First-principles data

## monoclinic PdPtSi₂ (space group P2₁/m, monoclinic)
PET-OMAD-S (machine-learned potential) results
lowest zone-centre optic mode frequency (negative when imaginary): 59.19 1/cm

## NiCuSe2S2 (space group P2/m)
GGA-PBEsol results
lowest zone-centre optic mode frequency (negative when imaginary): 66.09 1/cm